HfTaB3 [No. 63] by r2SCAN meta-GGA → atomic volume 10 Å³/atom
α-V2O5 [Pmmn] by r2SCAN meta-GGA → calculated density 3.39 g/cm3, formation energy ΔEcp relative to the most competing phases 9 meV/atom, cohesive energy per atom 5.83 eV/atom; vs experimental value: density = 3.357 g/cm³, cohesive energy = 5.68 eV per atom (atomization enthalpy at 298 K, from measured heats, thermochemical cycle)
LiNbWO6 [No. 113] by r2SCAN+D4 → formation energy from the elements -2.6 eV/atom
K5Na5Ga2O8 [No. 4] by r2SCAN meta-GGA → formation energy from the elements -1.7 eV/atom
AgZn [No. 62] by PBEsol, quasi-harmonic to first order → average linear thermal expansion coefficient at 300 K (PBEsol) 20.6 ppm/K, Grüneisen γ (PBEsol, 300 K) 2.55
K2NaCu3As2 [No. 166], temperature: 600, bands: hse06, doping: 20 by Boltzmann transport with scattering in proportion to the density of states (r2SCAN's bands fitted to HSE06's, with spin-orbit coupling) → Seebeck coefficient α with DOS-proportional scattering at an n-type carrier density of 10²⁰ cm⁻³ and 600 K -151 μV K⁻¹, p-type Seebeck coefficient S (10²⁰ cm⁻³, 600 K, DOS-proportional scattering) 351 μV K⁻¹
PrRh2Si2 [No. 139] by r2SCAN meta-GGA → formation energy from the elements -1.1 eV/atom
AcSeBr [No. 14] by HSE06 hybrid DFT → calculated direct band gap 3.88 eV
KAlGeO4 [No. 82] by r2SCAN meta-GGA → calculated energy band gap 4.9 eV
Ac3CuCl3 [No. 221] by r2SCAN+rVV10 → atomic volume 33 Å³/atom
RbNa2Au3Bi2 [No. 164] by r2SCAN+rVV10 → formation energy from the elements -0.2 eV/atom
InCrTe3 [No. 161] by HSE06 hybrid DFT → calculated energy band gap 0.0 eV
CsRh(SeO4)2 [P-3] by r2SCAN+rVV10 → magnetization M 0.0 μB per atom
1H-CaAlSi [No. 187] by r2SCAN, for the best-conducting or the mean polarisation → photon energy at which the interband ε2 reaches 1 for the best-conducting or the mean polarization 0.96 eV, lowest plasmon energy ħω_p (highest-conductivity or averaged polarization) 0.96 eV
AcBiTe [No. 129] by r2SCAN meta-GGA → magnetization M 0.0 μB per atom
sodalite-type Na4Ga3Ge3O12Cl by r2SCAN meta-GGA → hydrostatic piezoelectric charge coefficient 0.0 pC/N, largest shear piezoelectric strain constant 6.8 pC/N, maximum thickness-shear electromechanical coupling coefficient k² 2.5 %
CuZn2GaS4 [No. 82] by r2SCAN meta-GGA → calculated density 4.27 g/cm3, formation energy ΔEcp relative to the most competing phases 5 meV/atom
Rb2Cd3 [P-3] by r2SCAN+rVV10 → atomic volume 49 Å³/atom
Ca2CdIn [No. 225] by r2SCAN, for the best-conducting or the mean polarisation → lowest plasmon energy ħω_p (highest-conductivity or averaged polarization) 10.19 eV
L10 CoNi by r2SCAN meta-GGA → magnetization M 1.3 μB per atom; vs experimental value: Co0.5Ni0.5 (alloy, Fm-3m): saturation moment per atom = 1.14 μB
YbCd [No. 221] by r2SCAN meta-GGA → intrinsic resistivity at 300 K 12 μΩ cm
Cs2PbGeBr6 [No. 11] by r2SCAN meta-GGA → formation energy from the elements -1.3 eV/atom
Cu3AlS4 [No. 215] by PBEsol with the coupling to phonons → electronic heat capacity coefficient γel 17.82 mJ/(mol K²)
Ac2SnTe4Se3 [No. 11], wavelength: 633, thickness: 10 by r2SCAN+rVV10, for the best-conducting or the mean polarisation (remark: above a zero of ε1 at 2.88 eV that is too damped to count) → lowest plasmon energy ħω_p (highest-conductivity or averaged polarization) 13.90 eV